When the neutral carbon self-interstitial in Ti2NbCN2 (No. 139) (30-atom supercell) is calculated with r²SCAN, the largest shift of a host atom is 1.109 Å.
When the neutral vanadium self-interstitial in tantalum niobium vanadium oxide (Ta2NbVO10) (No. 38) (28-atom supercell) is calculated with HSE, the largest shift of a host atom is 0.699 Å.
When the neutral selenium self-interstitial in HgZnC4N4Se4 (No. 1) (28-atom supercell) is calculated with HSE, the largest shift of a host atom is 1.149 Å.
We ran r²SCAN on a neutral nitrogen vacancy (next to 6 W) in niobium tungsten chromium nitride (NbW4CrN6) (No. 187) (48-atom supercell) (remark: not the ground state; doubtful: the cells may differ in a second way, such as a distortion that only some of them made, so their differences needn't come from the stated change) and found that its largest shift of a host atom is 0.178 Å.